First-principles data

rutile HfO2 (P42/mnm) by PBE0 → theoretical band gap E_g 6.33 eV; vs experiment: HfO2 (monoclinic, P21/c): band gap 5.8 eV
Mo₂CoNiP₂ (P6̄2m), +3% shear strain between [0001] and [1-100] by DFT-PBE → theoretical band gap E_g 0.00 eV